- a-HfO₂ (6.7 OH/nm²), reaction O-H* + HfCp2Me2 → O-Hf(C5H5)2Me* + CH4 (HfCp2Me2 = bis(cyclopentadienyl)dimethylhafnium) at a full inhibitor layer of trimethoxy(propyl)silane (bound by Si(nPr)(OMe)3 + H* → SiC5H13O2* + CH4O; 2.5 per nm²), less one molecule per cell,, 1.19 nm² slab cell, gas phase at 10 Pa: transition-state theory on r²SCAN+rVV10 (remark: not checked against measurements; one patch of a glass that a learned potential made; with estimated vibrations) Arrhenius E_a of the reaction from the adsorbed state at 250 °C 1.37 eV, log10(ν / s⁻¹) of the reaction out of the adsorbed state at 250 °C 11.5, log10[k(250 °C)/s⁻¹] for the adsorbed precursor state reacting -1.7, log10 of the rate constant of the reverse reaction in s⁻¹ at 250 °C -8.6, log10 of the reactive uptake coefficient at 250 °C -10.6
- gas-phase reaction Al(CH3CH(CH3)O)(CH3)2 + cyclo[NHSiH2NHSiH2] → Al(cyclo[NSiH2NHSiH2])(CH3)2 + CH3CH(CH3)OH, second reactant: a molecular model of a silazane ring of two Si; surface modeled: silicon nitride: r²SCAN-D4//ωB97X-D3(BJ) (remark: not checked against measurements; the saddle lies below the separated products; a structure keeps a stray imaginary mode) enthalpy of activation at 298 K (singlet pathway, from separated reactants) -49.0 kJ mol⁻¹